Crystal	Space group	Case	Theory	Remark	Isotropic ⁶⁷Zn hyperfine coupling a [MHz]	Axial ⁶⁷Zn hyperfine coupling b (A∥ = a + 2b) [MHz]
wurtzite AlN	-	sulfur–zinc defect pair (SN–ZnAl), charge +1, spin 1/2, about Cs symmetry, nucleus: Zn with 3 N at 1.91 to 2.14 Å and 1 S at 2.23 Å, part of the defect, 2.14 Å from the atom with the most spin	HSE06	the isotropic part lacks core polarization	-51.4	9.22
β-Ga2O3	C2/m	Hf on Ga's site next to Zn on Ga's site, charge +1, spin 1/2, on the Ga site with 4 O at a mean 1.84 Å and the Ga site with 6 O at a mean 2.00 Å, about C1 symmetry, nucleus: Zn with 4 O at 1.90 to 1.98 Å, part of the defect, 1.98 Å from the atom with the most spin	HSE06	the isotropic part lacks core polarization	-10.5	-1.15